r²SCAN ΔSCF on r²SCAN+rVV10 geometries gives a surface Hf atom (bonded to 5 F and 3 O, and to N of the adsorbate; 1.6 Å below the adsorbate-free surface's top heavy atom) beside intact adsorbed N2H4 on fluorinated m-HfO₂(1̄11) at a coverage of 18.3 F atoms nm⁻² (coverage 0.76 per nm²) (remark: its lab check passed, but had no case like this; the surface is metastable, as it has a lower form; a bond of the surface opens; less sure for a transition metal in a compound) a ΔBE(Hf 4f7/2) vs. the substrate peak of 1.02 eV, a Hf 4f7/2 core-level shift excluding final-state screening, relative to the same line of the substrate of 0.69 eV and a final-state term of ΔE_B(Hf 4f7/2) relative to the substrate peak of 0.33 eV.